First-principles data

[PET-OMat-S (machine-learned potential)] BrPZn₂ (I4̄2d, tetragonal) (remark: without LO-TO splitting): ω_max(Γ) = 396 1/cm
[TPSS] ordered ZnS₀.₈Se₀.₂ (R3m, rhombohedral) (remark: doubtful: it includes the strain energy of another functional's geometry): formation energy from the elements = -0.75 eV/atom
[PET-OMAD-S (machine-learned potential)] ordered Li₃As₀.₅Sb₀.₅ (P6̄m2, hexagonal): G_Hill = 25.35 GPa, polycrystalline Young's modulus (Hill) = 59.71 GPa, elastic tensor component C11 = 77.76 GPa, elastic tensor component C12 = 18.22 GPa, elastic tensor component C13 = 0.32 GPa, elastic tensor component C33 = 84.96 GPa
[r²SCAN+SOC] MoSnO4 (P213), +1.5% biaxial strain in the (001) plane: average volume per atom = 16.8 A^3/atom
[HSE06] NiPtAg2O4 (P2/m), +1.5% uniaxial strain along [010]: lattice constant a = 6.171 Å, cell parameter along the b axis = 2.975 Å, c-axis length = 6.339 Å, ρ = 8.555 g/cm^3, average nearest-neighbor distance = 1.999 Å, minimum distance from Ni to its nearest neighbors = 1.903 Å
[r2SCAN] ordered AuIn₀.₅Ga₀.₅Te₂ (I4̄2m, tetragonal), keeping the Ag₂InGaTe₄ lattice: average nearest-neighbor distance = 2.725 Å, average nearest-neighbor distance at the 4-coordinate Au site = 2.747 Å
[PET-OMat-S (machine-learned potential)] AgBaYZn₃ (Cc, monoclinic): formation energy from the elements = -0.25 eV/atom
[PBEsol] TiAl5 (C2/m): electronic DOS in a window of about ±0.2 eV centered on the Fermi energy = 0.686 states/eV per atom, direction-averaged ρλ = 10.06 10⁻¹⁶ Ω m²